- Al (Fm-3m), cleavage through a sheet of Be on Al sites in the (111) plane, 3.63 Be per nm² or 1 per 4 primitive cells of the plane, neutral cell, cut between atomic planes 2.30 Å apart: r²SCAN rigid separation energy (at a rigid opening of 0.25 Å) 0.176 J/m², rigid separation energy (at a rigid opening of 0.45 Å) 0.451 J/m², rigid separation energy (at a rigid opening of 0.51 Å) 0.540 J/m², rigid separation energy (at a rigid opening of 0.65 Å) 0.746 J/m², rigid separation energy (at a rigid opening of 0.9 Å) 1.074 J/m², rigid separation energy (at a rigid opening of 1.4 Å) 1.519 J/m²
- cobalt (Co) (P63/mmc), cleavage fracture on a (0001) plane decorated with Zr_Co substitutional defects, Γ_Zr = 4.78 nm⁻² (1 per 4 primitive 2D cells), cell charge q = 0, cleaved between atomic planes spaced by 1.98 Å: GGA-PBEsol rigid separation energy (at a rigid opening of 2.2 Å) 4.404 J/m², rigid separation energy (rigidly separated, far apart) 4.793 J/m²
- silicon (Si) (Fd-3m), cleavage along the (311) plane, cut across the 0.41 Å interlayer gap: r²SCAN rigid separation energy (at a rigid opening of 0.15 Å) 0.101 J/m², rigid separation energy (at a rigid opening of 0.3 Å) 0.354 J/m², rigid separation energy (at a rigid opening of 0.45 Å) 0.704 J/m², rigid separation energy (at a rigid opening of 0.6 Å) 1.110 J/m², rigid separation energy (at a rigid opening of 0.8 Å) 1.690 J/m², rigid separation energy (at a rigid opening of 1.05 Å) 2.412 J/m²
- GaN (P63mc), cleavage on the (11-20) plane, wurtzite structure, cut between atomic planes 1.59 Å apart, with Ga and N outermost on both sides: r²SCAN rigid separation energy (at a rigid opening of 0.15 Å) 0.183 J/m², rigid separation energy (at a rigid opening of 0.3 Å) 0.623 J/m², rigid separation energy (at a rigid opening of 0.45 Å) 1.173 J/m², rigid separation energy (at a rigid opening of 0.49 Å) 1.327 J/m², rigid separation energy (at a rigid opening of 0.6 Å) 1.744 J/m², rigid separation energy (at a rigid opening of 0.8 Å) 2.452 J/m²
- magnesium oxide (MgO) (Fm-3m), cleavage along the (211) plane, cleavage across an interplanar gap of 0.86 Å, exposing Mg and O atoms on each side: r²SCAN rigid separation energy (at a rigid opening of 0.15 Å) 0.184 J/m², rigid separation energy (at a rigid opening of 0.3 Å) 0.642 J/m², rigid separation energy (at a rigid opening of 0.45 Å) 1.263 J/m², rigid separation energy (at a rigid opening of 0.6 Å) 1.969 J/m², rigid separation energy (at a rigid opening of 0.71 Å) 2.509 J/m², rigid separation energy (at a rigid opening of 0.8 Å) 2.951 J/m²
- copper (Cu) (Fm-3m), (111) cleavage through a layer of interstitial B, Γ_B = 4.52 nm⁻² (1 per 4 primitive 2D cells), cell charge q = 0, cleaved between atomic planes spaced by 2.06 Å: r²SCAN rigid separation energy (at a rigid opening of 2.2 Å) 3.276 J/m², rigid separation energy (rigidly separated, far apart) 3.584 J/m²
- germanium telluride (GeTe) (R3m), cleavage along the (11-20) plane, polar rhombohedral structure, cut between atomic planes 2.09 Å apart, with Ge and Te outermost on both sides: r²SCAN rigid separation energy (at a rigid opening of 0.15 Å) 0.031 J/m², rigid separation energy (at a rigid opening of 0.3 Å) 0.108 J/m², rigid separation energy (at a rigid opening of 0.45 Å) 0.209 J/m², rigid separation energy (at a rigid opening of 0.6 Å) 0.320 J/m², rigid separation energy (at a rigid opening of 0.8 Å) 0.467 J/m², rigid separation energy (at a rigid opening of 1.05 Å) 0.629 J/m²
- strontium titanate (SrTiO3) (Pm-3m), cleavage along the (100) plane, cubic perovskite structure, cut between atomic planes 1.95 Å apart, with Sr and O outermost on one side and Ti and O on the other: r²SCAN (remark: in r2SCAN the structure is unstable, or nearly so, even before it's strained; may depend on the slab's thickness) rigid separation energy (rigidly separated, far apart) 2.846 J/m²
- barium fluoride (BaF2) (Fm-3m), cleavage along the (111) plane, fluorite structure, cleaved between atomic layers 1.79 Å apart, both surfaces F-terminated: r²SCAN rigid separation energy (at a rigid opening of 0.15 Å) 0.035 J/m², rigid separation energy (at a rigid opening of 0.3 Å) 0.110 J/m², rigid separation energy (at a rigid opening of 0.45 Å) 0.200 J/m², rigid separation energy (at a rigid opening of 0.6 Å) 0.287 J/m², rigid separation energy (at a rigid opening of 0.8 Å) 0.391 J/m², rigid separation energy (at a rigid opening of 1.05 Å) 0.493 J/m²
- titanium aluminide (TiAl) (P4/mmm), cleavage along the (001) plane, L10, fracture between atomic planes spaced 2.03 Å apart, exposing Ti on one face and Al on the other: r²SCAN (remark: r2SCAN probably overstates the clean faces' magnetism) rigid separation energy (at a rigid opening of 0.15 Å) 0.078 J/m², rigid separation energy (at a rigid opening of 0.3 Å) 0.278 J/m², rigid separation energy (at a rigid opening of 0.45 Å) 0.512 J/m², rigid separation energy (at a rigid opening of 0.6 Å) 0.851 J/m², rigid separation energy (at a rigid opening of 0.8 Å) 1.346 J/m², rigid separation energy (at a rigid opening of 1.05 Å) 1.965 J/m²
- gold (Au) (Fm-3m), cleavage along the (111) plane, cut across the 2.38 Å interlayer gap: r²SCAN rigid separation energy (at a rigid opening of 1.4 Å) 1.324 J/m², rigid separation energy (at a rigid opening of 1.9 Å) 1.539 J/m², rigid separation energy (at a rigid opening of 2.6 Å) 1.683 J/m², rigid separation energy (at a rigid opening of 3.6 Å) 1.744 J/m², rigid separation energy (rigidly separated, far apart) 1.760 J/m²
- niobium trialuminide (NbAl3) (I4/mmm), cleavage along the (001) plane, D022 structure, cut between atomic planes 2.14 Å apart, with Al outermost on one side and Nb and Al on the other: r²SCAN rigid separation energy (at a rigid opening of 1.05 Å) 2.511 J/m², rigid separation energy (at a rigid opening of 1.4 Å) 3.299 J/m², rigid separation energy (at a rigid opening of 1.9 Å) 4.020 J/m², rigid separation energy (at a rigid opening of 2.6 Å) 4.456 J/m², rigid separation energy (at a rigid opening of 3.6 Å) 4.629 J/m², rigid separation energy (rigidly separated, far apart) 4.675 J/m²